loss of one H atom from adsorbed H2O to the Ir(211) surface, leaving OH* and H*, at an oxygen precoverage of 9.1 atoms per nm², 1.09 nm² cell
functional: rev-vdW-DF2
remark: not checked against measurements; the layer rearranges into a lower form than its reference; the layer rearranges into a higher form than its reference, and a lower one may exist; the layer has a lower arrangement that the search missed; the search may have missed a lower arrangement of the layer
reaction energy for separately adsorbed reactants and products: 0.75 eV

reaction Al(N(CH3)2)2(Cp)* → Al(N(CH3)2)(Cp)* + N(CH3)2* on Al/Cu-terminated θ-CuAl2(101)
functional: rev-vdW-DF2
remark: this method puts whole depositions too far uphill; the surface itself rearranges
reaction energy for separately adsorbed reactants and products: -0.25 eV

reaction SiH4* → SiH3* + H* on Ni-terminated δ-Ni2Si(100) (axes b < a < c) precovered with 13.4 Si per nm², 1.05 nm² cell
functional: optB88-vdW//rev-vdW-DF2
remark: not checked against measurements; the surface itself rearranges
reaction energy for separately adsorbed reactants and products: -1.16 eV

clean GaP(110), reaction Te (adatom) + P (top layer) → Te (top layer) + P (adatom) (an adatom's exchange into the top layer), 1.25 nm² cell
functional: ωB97M-V//r2SCAN+rVV10
remark: not checked against measurements
reaction energy: 0.68 eV

the reaction SiClI3* → SiI3* + Cl* on Mo/Si-terminated tetragonal MoSi2(110)
functional: r2SCAN+rVV10//rev-vdW-DF2
remark: not checked against measurements
reaction energy for separately adsorbed reactants and products: -0.53 eV

fluorinated α-Al2O3(0001), with 15.3 F per nm², ligand transfer F* + AlCl(CH3)2 → CH3* + AlFCl(CH3), which hands CH3 to a top Al atom (originally bonded to 3 O and 3 F; already with 1 CH3 in place of as many F), 1.37 nm² cell
functional: ωB97M-V//r2SCAN+rVV10
remark: not checked against measurements; a surface atom is also pulled from its site; other bonds change too
ΔE from separated reactants to adsorbed products, prior to desorption: 0.37 eV

β-Si3N4(0001) with 6.0 NH2 and 6.0 NH per nm², etch step (*N)2(*NH)SiBr + HCl(g) → (*N)2SiBrCl···*NH2 (HCl adding across the Si-N back bond (to *NH)), 1.50 nm² cell
functional: r2SCAN+rVV10
remark: not checked against measurements; other bonds change too
reaction energy from separated reactants to product: -0.54 eV

clean (101) face of anatase-phase TiO2, etch step *OH + *OH → *O + H2O(g) (H2O forming from OH and a neighbouring OH; once the site has reacted with 2 HBr), 1.16 nm² cell
functional: rev-vdW-DF2//r2SCAN+rVV10
remark: not checked against measurements; the initial surface may have a lower form
reaction energy to separated products: 1.12 eV
reaction energy to the pre-desorption adsorbed state: 0.45 eV

the reaction CH3CH2OH* → CH2CH2OH* + H* on Rh(111) precovered with 1.9 (EtCp) per nm², 1.57 nm² cell
functional: r2SCAN+rVV10//rev-vdW-DF2
remark: not checked against measurements; the slab's lower magnetic state isn't used
reaction energy for separately adsorbed reactants and products: -0.16 eV

the reaction Zr(cyclo[C(CH2)CHCHCHCH])* → Zr* + cyclo[C(CH2)CHCHCHCH]* on Al-terminated D023-ZrAl3(110)
functional: RPBE//rev-vdW-DF2
remark: this method puts whole depositions too far uphill
reaction energy for separately adsorbed reactants and products: 2.01 eV

SiCl4(a) → SiCl3(a) + Cl(a) on Si-terminated NiSi2(111) predosed to a coverage of 15.6 Ni atoms/nm², 1.15 nm² cell
functional: r2SCAN+rVV10//rev-vdW-DF2
remark: not checked against measurements
reaction energy for separately adsorbed reactants and products: -1.01 eV

surface reaction CH3Cl_ads → CH3_ads + Cl_ads on RuAl(110), Al/Ru termination
functional: RPBE//rev-vdW-DF2
remark: not checked against measurements
reaction energy for separately adsorbed reactants and products: -0.99 eV

organosilicate glass (SiCOH) with CH2 as a quarter of its bridges (modelled as Si32C16O48H32), reaction Si-O + CH3OH → Si-OCH3 + H-O of one molecule with one Si-O bond, lowest found in a search over such bonds
functional: rev-vdW-DF2 on r2SCAN+rVV10 geometries
remark: the same calculation in r2SCAN+rVV10 missed its lab check on reaction energies; the glass is a bond-switching model
reaction energy relative to the gas-phase molecule and the pristine glass (negative = exothermic): -0.22 eV

adsorbate-free GaN(10-10), etch step *Ga + *NH2 + HBr(g) → *Ga-Br + NH3(g) (HBr turning NH2 into NH3; once the site has reacted with 2 HBr), 0.99 nm² cell
functional: HSE06-D3(BJ)//r2SCAN+rVV10
remark: not checked against measurements
ΔE (separated reactants → separated products): 0.22 eV

dissociation of adsorbed cyclo[CH(SiI2)CHCHCHCH] into adsorbed cyclo[CH(SiI)CHCHCHCH] and adsorbed I on the Ni/Si-terminated NiSi(010) slab (axis convention b < a < c)
functional: RPBE//rev-vdW-DF2
remark: not checked against measurements; a bond is so stretched that an adsorbate may be little more than its pieces
reaction energy for separately adsorbed reactants and products: -0.43 eV

otherwise clean pseudomorphic Si0.5Ge0.5(001)-2×1 on Si (−2.0% in-plane strain), reaction In(CH3)2* → InCH3* + CH3* (decomposition of an adsorbed fragment; the group's CH3 moves to a surface Si atom that is three or more bonds from its site, and its In atom bonds to a surface Si atom that is two bonds from its site) at the two atoms of one dimer (Si-In(CH3)2 and Si-CH3), 2.36 nm² cell
functional: HSE06-D3(BJ)//r2SCAN+rVV10
remark: not checked against measurements; a state with two lone dangling bonds may have a lower, spin-polarized form; one random arrangement of the alloy; the initial surface has a lower form
reaction energy: -1.47 eV

amorphous GeS2, reaction S-S + HCl → S-Cl + H-S of one molecule with one S-S bond, at one 2.06 Å bond picked as typical, with the attacked S bonded to 1 S and 1 Ge, and the leaving S to 1 S and 1 Ge at an angle of 94° to the bond
functional: r2SCAN+rVV10
remark: this method missed its lab check on reaction energies; a learned potential made the glass
reaction energy relative to the gas-phase molecule and the pristine glass (negative = exothermic): 0.34 eV

*SiH3CH3 decomposition to *CH3 + *SiH3 over the Si-terminated (111) facet of CoSi2 already covered by 5.4 Co adatoms per nm², 1.12 nm² cell
functional: optB88-vdW//rev-vdW-DF2
remark: not checked against measurements; an adsorbed state may be short-lived; it may split as it lands; the program warned about an electronic state
reaction energy for separately adsorbed reactants and products: -0.32 eV

loss of one H atom from adsorbed NH2NH to the Pt(111) surface, leaving NHNH* and H*
functional: RPBE//rev-vdW-DF2
remark: not checked against measurements
reaction energy for separately adsorbed reactants and products: 0.39 eV

hydrogen-passivated (2×1) reconstruction of the germanium (001) surface, outside the reaction site, reaction SiH2CH3* + H* → SiH2* + CH4(g) (elimination from an adsorbed fragment; the group's CH3 leaves with the other site's H) at the two atoms of one dimer (Ge-SiH2CH3 and Ge-H), 2.56 nm² cell
functional: ωB97M-V//r2SCAN+rVV10
remark: not checked against measurements
energy of reaction to the separated products, best of the sites examined: 1.16 eV

amorphous phase of Hf2Si2O5N2, reaction Hf-N + H2 → Hf-H + H-N of one molecule with one Hf-N bond, at one 2.22 Å bond picked as typical, with the attacked Hf bonded to 3 O and 4 N, and the leaving N to 4 Hf at angles of 94°, 112° and 113° to the bond
functional: r2SCAN+rVV10
remark: this method missed its lab check on reaction energies; a learned potential made the glass; other bonds change too; the search is unsure in glasses with a metal; the attacked bond doesn't fully break; includes a lasting rearrangement of the glass
reaction energy relative to the gas-phase molecule and the pristine glass (negative = exothermic): 1.49 eV

amorphous phase of In2O3, reaction In-O + H2 → In-H + H-O of one molecule with one In-O bond, mean over 3 typical bonds
functional: r2SCAN on r2SCAN+rVV10 geometries
remark: the same calculation in r2SCAN+rVV10 missed its lab check on reaction energies; a learned potential made the glass; the search is unsure in glasses with a metal; reducing the cations instead may be far more favourable
reaction energy relative to the gas-phase molecule and the pristine glass (negative = exothermic): 1.23 eV

the reaction H2* + F* → HF* + H* on Si-terminated Mo5Si3(110)
functional: r2SCAN+rVV10//rev-vdW-DF2
remark: not checked against measurements
reaction energy for separately adsorbed reactants and products: 0.47 eV

the reaction Al(CH2CHCH2)Cl* → AlCl* + CH2CHCH2* on Al-terminated Ni2Al3(10-11)
functional: optB88-vdW//rev-vdW-DF2
remark: this method puts whole depositions too far uphill
reaction energy for separately adsorbed reactants and products: -0.39 eV